RaSiAs₂ (I4̄2d) was studied in r²SCAN+rVV10, where its electron mass (in the ab plane) equals 0.37 m_e and its electron mass (along c) equals 0.70 m_e.

chalcopyrite copper aluminum sulfide was studied in DFT-r2SCAN, where its electron mass (in the ab plane) equals 0.34 m_e and its electron mass (along c) equals 0.61 m_e. In the lab, it shows an electron mass of 0.12 m_e (single crystal, exciton reflectivity analysis).

CsLi₂ErI₆ (R3̄) was studied in r²SCAN+rVV10, where its electron mass (in the ab plane) equals 1.4 m_e and its electron mass (along c) equals 13 m_e.

Within r²SCAN+rVV10, Rb₃TlTh₂S₆ (C2/m) is found to have an electron mass (along b) of 0.62 m_e, an electron mass (along c) of 0.70 m_e and an electron mass (normal to the bc plane) of 44 m_e.

Sr₂In₂O₅ (C2/m) was studied in DFT-r2SCAN, where its electron mass (at 7° from the normal to the bc plane) equals 0.28 m_e, its electron mass (along b) equals 0.30 m_e and its electron mass (at 7° from c) equals 0.32 m_e.

KMgBi (P4/nmm) was studied in r²SCAN+rVV10, where its electron mass (in the ab plane) equals 0.10 m_e and its electron mass (along c) equals 0.12 m_e.

LiPaCS (R-3m) was studied in DFT-r2SCAN, where its electron mass (in the ab plane) equals 2.2 m_e and its electron mass (along c) equals 1.2 m_e.

C₁₆H₁₂N₂S₂ (P2₁/m) was studied in r²SCAN+rVV10, where its electron mass (at 6° from [10−1]) equals 1.4 m_e and its electron mass (at 12° from [101]) equals 6.0 m_e.